Compound  Space group  Theory  Average volume per atom [Å3/atom]
Sc2Pd2Ga3  C2/m  r²SCAN  17.1
Ba4Au2AsP  P2/m  r²SCAN+rVV10  36.4
WRh2Ba3O9  P6_3/mmc, no. 194  r²SCAN  13.6
Mn4Mg3S8  C2/m, no. 12  r²SCAN  18.1
Fe4P3  C2/m  r²SCAN  11.7
YAg2Sn3Se6  C2/m  r²SCAN+rVV10  24.6
MgCuAs2O7  P2_1/c, no. 14  r²SCAN+U  12.0
Rh9MnTa2  P4/mmm, no. 123  r²SCAN  14.2